- IrO2 in P42/mnm, Mn replacing O (Mn_O): optB86b-vdW on r2SCAN geometries (remark: not checked against measurements) Mn impurity formation energy, referenced to bulk Mn and O2 4.29 eV
- W2C in P-31m, Be on W's site: RPBE on r2SCAN geometries (remark: not checked against measurements) heat of solution of beryllium (references: bulk Be and bulk W) 0.72 eV
- NbN in P-6m2, Sn replacing Nb (Sn_Nb): RPBE on r2SCAN geometries (remark: not checked against measurements) heat of solution of tin (references: bulk Sn and bulk Nb) 4.90 eV
- MoN in Pnma, bound Cl–vacancy pair, with the vacancy on the Mo site,, Cl in V_Mo (5 Mo, 6 N nearby), displaced host N, solution energy with vacancy formation, Cl from HCl, H2 released, μ_Mo = elemental Mo: RPBE on rescaled r2SCAN geometries (remark: not checked against measurements; the defect's cell may have distorted, which slightly raises its energy) solution energy E_sol excluding zero-point energy 5.68 eV, zero-point-corrected dissolution energy (zero-point term from r²SCAN) 5.69 eV
- ZrSi2 in Cmcm, Y replacing Zr (Y_Zr), chemical-potential range limited by precipitation of the pure elements or by vacancies forming spontaneously, without other compounds as competing phases: DFT (r2SCAN) (remark: not checked against measurements) solution energy of Y under Zr-rich conditions, relative to bulk Y 0.05 eV, solution energy of Y under Si-rich conditions, relative to bulk Y -1.53 eV
- an extra Mo atom in hydrogenated amorphous silicon carbonitride (SiCN:H) with 21% H, charge +2, Fermi level at mid-gap, mean over cells' lowest sites: PBEsol on r2SCAN geometries (remark: not checked against measurements; the glass is a bond-switching model; the guest binds to a flaw of the glass in some cells; the glass settled further in some cells) incorporation energy with respect to bulk Mo 3.49 eV, solution energy relative to a free Mo atom -3.63 eV
- an extra Ir atom in amorphous SiO2 with one OH group to six Si, charge 0, mean over cells' lowest sites: DFT (r2SCAN) (remark: not checked against measurements; the glass is a bond-switching model) incorporation energy with respect to bulk Ir 4.02 eV, solution energy relative to a free Ir atom -3.08 eV
- molybdenum interstitial in amorphous Y2Si2O7, charge +3, Fermi level at the gap centre, ⟨lowest-energy site⟩ averaged over the simulation cells: DFT (r2SCAN) (remark: not checked against measurements; a learned potential made the glass) incorporation energy with respect to bulk Mo 2.44 eV, solution energy relative to a free Mo atom -3.18 eV
- MoC in P-6m2, Zn replacing Mo (Zn_Mo): RPBE on r2SCAN geometries (remark: not checked against measurements) heat of solution of zinc (references: bulk Zn and bulk Mo) 4.10 eV
- Ti2AlC in P63/mmc, interstitial Pt: optB86b-vdW on r2SCAN geometries (remark: not checked against measurements) E_sol(Pt) vs. bulk Pt -0.72 eV
- Ta2C in P-3m1, In replacing C (In_C), chemical-potential range limited by precipitation of the pure elements or by vacancies forming spontaneously, without other compounds as competing phases: optB86b-vdW on r2SCAN geometries (remark: not checked against measurements) solution energy of In under Ta-rich conditions, relative to bulk In 7.48 eV, solution energy of In under C-rich conditions, relative to bulk In 9.47 eV
- amorphous GeS2, one HCl molecule, at one cell's lowest site, centred 3.56 Å from the nearest atom of the undisturbed glass, closest contact H to S 2.37 Å: rev-vdW-DF2 on r2SCAN+rVV10 geometries (remark: not checked against measurements; a learned potential made the glass; for the intact gas, which may also react with the glass) incorporation energy relative to the isolated gas species (negative if bound) -0.47 eV
- In2O3 with an amorphous structure, one H2 molecule, guest in the most stable position of one cell, its centre 2.08 Å from the nearest atom of the empty glass, nearest guest–host pair H–O at 1.89 Å: rev-vdW-DF2 on r2SCAN+rVV10 geometries (remark: not checked against measurements; a learned potential made the glass; for the intact gas, which may also react with the glass) incorporation energy relative to the isolated gas species (negative if bound) 0.47 eV
- W in Pm-3n, Li interstitial (Li_i): optB86b-vdW on r2SCAN geometries (remark: not checked against measurements) E_sol(Li) vs. bulk Li 5.20 eV
- Ni2Si in Pnma, Sc replacing Si (Sc_Si), chemical-potential range limited by precipitation of the pure elements or by vacancies forming spontaneously, without other compounds as competing phases: optB86b-vdW on r2SCAN geometries (remark: not checked against measurements) solution energy of Sc under Ni-rich conditions, relative to bulk Sc -1.17 eV, solution energy of Sc under Si-rich conditions, relative to bulk Sc 0.44 eV
- MoSi2 in I4/mmm, Zr replacing Si (Zr_Si): RPBE on r2SCAN geometries (remark: not checked against measurements; may not be converged with the cell's size) heat of solution of zirconium (references: bulk Zr and bulk Si) 1.92 eV